Simulation summary

When conduction-band electrons in langasite-type STGS is calculated with r2SCAN + spin-orbit coupling, the peak relaxation-time-normalized power factor at 300 K is 4.0 ×10¹⁰ W/(m K² s), the peak relaxation-time-normalized power factor at 600 K is 12 ×10¹⁰ W/(m K² s) and the peak relaxation-time-normalized power factor at 900 K is 17 ×10¹⁰ W/(m K² s).

When GdB3O6 in C2/c (at 300 K) is calculated with r2SCAN meta-GGA, the lattice contribution to the thermal conductivity along a within one grain of size 100 nm is 4.6 W/(m K), the intragranular κ_lat along the b axis (grain size 100 nm) is 1.9 W/(m K) and the lattice contribution to the thermal conductivity along c within one grain of size 100 nm is 2.2 W/(m K).

We ran r2SCAN meta-GGA on Ba2As6O11 in #1 (remark: signs depend on the cell's orientation) and found that its r21 Pockels coefficient is -0.34 pm/V, its r53 Pockels coefficient is -0.25 pm/V, its r41 Pockels coefficient is 0.07 pm/V, its r52 Pockels coefficient is -0.03 pm/V, its r31 Pockels coefficient is 0.01 pm/V and its r51 Pockels coefficient is 0.01 pm/V.

When conduction-band electrons in Ta4Sr5O15 in #164 is calculated with HSE06 + spin-orbit coupling, the Seebeck coefficient at 300 K and a carrier concentration of 1e+18 cm⁻³ is -516 uV/K, the Seebeck coefficient at 300 K and a carrier concentration of 1e+19 cm⁻³ is -320 uV/K, the Seebeck coefficient at 300 K and a carrier concentration of 1e+20 cm⁻³ is -142 uV/K and the Seebeck coefficient at 300 K and a carrier concentration of 1e+21 cm⁻³ is -62 uV/K.

When positive charge carriers (holes) in DySI in #59 is calculated with r2SCAN + spin-orbit coupling, the Seebeck coefficient at 600 K and a carrier concentration of 1e+18 cm⁻³ is 667 uV/K, the Seebeck coefficient at 600 K and a carrier concentration of 1e+19 cm⁻³ is 469 uV/K, the Seebeck coefficient at 600 K and a carrier concentration of 1e+20 cm⁻³ is 276 uV/K and the Seebeck coefficient at 600 K and a carrier concentration of 1e+21 cm⁻³ is 104 uV/K.

We ran r2SCAN + spin-orbit coupling on BaCuBi in P63/mmc (remark: The undoped crystal's own electrons and holes change the coefficient by 10 μV/K or more up to 10²⁰ per cm³ at 300 K, up to 10²⁰ at 600 K and up to 10²⁰ at 900 K, and the second set's often at heavier doping and lower temperature too. Those values, of which some even have their sign reversed, hang on the overlap, and on giving electrons and holes the same relaxation time. r2SCAN can close a real gap) and found that its intrinsic σ/τ along the a axis at 300 K is 17 ×10¹⁸ per Ω m s, its intrinsic σ/τ along the a axis at 600 K is 20 ×10¹⁸ per Ω m s, its intrinsic σ/τ along the a axis at 900 K is 25 ×10¹⁸ per Ω m s, its intrinsic σ/τ along c at 300 K is 4.2 ×10¹⁸ per Ω m s, its intrinsic σ/τ along c at 600 K is 5.1 ×10¹⁸ per Ω m s and its intrinsic σ/τ along c at 900 K is 6.2 ×10¹⁸ per Ω m s.

When NaYPO4F in #12 is calculated with r2SCAN meta-GGA, the specific heat cv at 298 K is 0.641 J g⁻¹ K⁻¹.

We ran r2SCAN meta-GGA on InAuTi in #216 and found that its maximum Pockels coefficient r_max is 0.79 pm/V, its largest product of the cubed refractive index and the Pockels coefficient is 97.0 pm/V, its maximum electro-optic figure of merit n³r/ε (ε along the field) is 3.33 pm/V and its refractive index (RI) is 4.973.